DFT results

| Crystal | Space group | Case | Method | Remark | Result |
|---|---|---|---|---|---|
| wurtzite AlN with Y on 8.33% of the cation sites | - | (0001) film at -2% biaxial strain, one quasi-random Al44Y4N48 cell | r²SCAN | not checked against measurements | √(C33^D/ρ) 10.44 km/s |
| tantalum cluster (n = 4) on a monolayer MoS₂ support | - | unreacted with the surface | GGA-PBEsol | the same calculation in r2SCAN+rVV10 missed its lab check; rests on an intact structure that is metastable against reacting with the surface | energy of the heaped or upright form less the flat-lying form -1.24 eV |
| adsorbed SiCl on the Ni-terminated (100) surface of δ-Ni₂Si (axis setting b < a < c) | - | 1.05 nm² cell | RPBE//rev-vdW-DF2 | not checked against measurements; at best metastable in rev-vdW-DF2 | Ē_f per adsorbate (θ = 11.5 nm⁻², zero of energy: SiH₄(g), HCl(g), H₂(g)) -0.50 eV |
| gaseous CrOF⁺ | - | triplet, cation of: fluorooxochromium | ωB97X-D3(BJ) | - | vibrational wavenumber in the harmonic approximation (mode 1 out of 3, lowest first) 221 1/cm; vibrational wavenumber in the harmonic approximation (mode 2 out of 3, lowest first) 820 1/cm; vibrational wavenumber in the harmonic approximation (mode 3 out of 3, lowest first) 1180 1/cm |
| Rh self-diffusion along the Σ5 (001) twist grain boundary in fcc Rh | - | - | GGA-PBEsol | the same calculation in r2SCAN missed its lab check | V_Rh migration barrier along [310] 0.37 eV; V_Rh migration barrier along [1̄30] 0.38 eV |
| amorphous HfO₂ with 6.7 OH/nm² | - | pivalic acid adsorbed, 1.19 nm² cell | ωB97M-V//r2SCAN+rVV10 | not checked against measurements; one patch of a glass that a learned potential made | energy change on adsorption of the intact molecule (negative if bound) -1.58 eV |
| one Sc atom on free-standing graphene with a six-atom hole (one ring) | - | - | rev-vdW-DF2 on r2SCAN+rVV10 geometries | the same calculation in r2SCAN+rVV10 missed its lab check | E_sheet + E_free atom − E_sheet+atom at the most stable site 9.55 eV; energy of the lowest-energy site referenced to the adatom on the pristine sheet -8.00 eV |
| O vacancy with added NH near the interface of amorphous HfO₂ on amorphous In₂O₃ | - | 0.0 Å into the amorphous HfO2 from interface 1 | r²SCAN | one site in one model; shallow levels aren't counted; the passivant doesn't stay bonded at the defect; includes a wider rearrangement of the stack; its depth differs with its charge | stable charge state at the VBM of amorphous In₂O₃ 4 e; most stable charge state when EF lies at the CBM of a-In₂O₃ 0.00 e |
| amorphous In2O3 | - | O atom (bonded to 4 In at 2.15 to 2.35 Å) (the higher in coupling of 2 such), defect-free, quenched sample 1 | r²SCAN | such values missed their lab check; a learned potential made the glass | ¹⁷O quadrupole coupling C_Q (eQV_zz/h) 3.64 MHz; electric field gradient asymmetry parameter 0.21 |
| amorphous In-Ga-Zn oxide (In:Ga:Zn = 5:1:3) | - | O atom (neighbours Zn at 2.01 Å (which has 4 O), In at 2.17 Å (6 O), Zn at 2.34 Å (5 O), In at 2.43 Å (6 O), In at 2.48 Å (6 O)), defect-free, quenched sample 2, rearranged to a lower form, 1 eV broadening, energy scale calibrated to ZnO's measured peak | LAK with a full core hole on r2SCAN geometries | not checked against measurements; a learned potential made the glass | X-ray absorption cross-section σ at O K-edge peak 1 of 3 0.98 Mb; O K-edge XAS peak cross-section (peak 2 of 3) 0.94 Mb; O K-edge XANES peak cross-section (peak 3 of 3) 0.36 Mb |
| planar-constrained hexagonal h-AlN with 4.17% of the cations replaced by Ca and 2.08% by Ta | - | stress-free, one quasi-random Al45Ca2TaN48 cell | r2SCAN+rVV10 | - | unit-cell volume per cation site 20.04 Å³; c-to-a ratio 1.258 |
| magnesium- and silicon-codoped wurtzite AlN, with 12.5% and 12.5% of cation sites occupied, respectively | - | stress-free, one quasi-random Al36Mg6Si6N48 cell, lowest unconstrained path found for polarization reversal in 48 formula units | r²SCAN | not checked against measurements | activation barrier for ferroelectric switching 75.1 meV per formula unit |
| γ-InSe | R3m | interstitial Si | r2SCAN+rVV10 with HSE06 band edges | a lower state may be missing | ε(0/+2) − Ev 0.68 eV; Ec − ε(0/+2) 0.47 eV |
| F adsorbed on clean Al(111), coverage 4.8 nm⁻² | - | removal of one surface atom as AlF3(g), 0.83 nm² cell | rev-vdW-DF2//r2SCAN+rVV10 | not checked against measurements; a rebuilt layer, which a real surface needn't reach; an upper bound | E_rem, lowest value among the sites found, any ligands sourced from the surface 1.72 eV |
| α-alumina | R3̄c | Cl_O–V_Al complex, charge +1, spin 1/2, about C1 symmetry, nucleus: Al with 6 O at 1.81 to 2.01 Å, 1.92 Å from the atom with the most spin | HSE | the ground state is unsure; the isotropic part lacks core polarization | principal ²⁷Al hyperfine coupling of smallest magnitude -15.4 MHz; principal ²⁷Al hyperfine coupling of second-largest magnitude -18.1 MHz; aluminum-27 A-tensor principal value with the largest magnitude -18.4 MHz |
| P21/c ZrO₂ with 6.25% of the cations replaced by Y, charge-balanced by O vacancies at 1.56% site concentration | - | clamped to the polar phase's (111) plane at +1% biaxial strain, in its own lowest orientation, one quasi-random Zr30Y2O63 cell | r2SCAN+rVV10 | not checked against measurements | ⟨ε^S⟩, static relative permittivity 20.8; static εzz at fixed strain, z along the film normal, the long axis at about 55° and the twofold axis at about 55° to z, and z within the obtuse angle 21.8; orientationally averaged ε∞ 4.96; lowest principal static κ at fixed strain 18.8; intermediate principal static dielectric constant (strain-clamped) 21.3; maximum principal value of the clamped static dielectric tensor (constant strain) 22.4 |